Simulation summary

## Ra2SrI6 in P-62m
r²SCAN+rVV10 results
formation energy from the elements: -2.03 eV per atom

## Cs3GeI3Br2 in Amm2
r²SCAN+rVV10 results
crystal density: 4.09 g/cc
formation energy ΔE$_{cp}$ relative to the most competing phases: 16 meV per atom
E$_{coh}$: 2.95 eV per atom